compound & symmetry & method & result \\
\hline
ZnGaPS & R3m & optB86b-vdW & computed least direct gap 1.48 eV \\
CuHg$_2$AlSe$_4$ & I$\bar{4}$ & DFT (r2SCAN) & lattice thermal conductivity along a at 300 K by the Boltzmann equation in r2SCAN 0.80 W/(m K); lattice thermal conductivity along b at 300 K by the Boltzmann equation in r2SCAN 0.80 W/(m K); lattice thermal conductivity along c at 300 K by the Boltzmann equation in r2SCAN 0.81 W/(m K); free path beyond which half of the heat is carried at 300 K by the Boltzmann equation in r2SCAN 60.0 nm; mean lattice thermal conductivity with one isotope of each element at 300 K by the Boltzmann equation in r2SCAN 0.81 W/(m K); share of the heat-carrying phonons' scattering that is by four-phonon collisions at 300 K by the Boltzmann equation in r2SCAN 31.5 % \\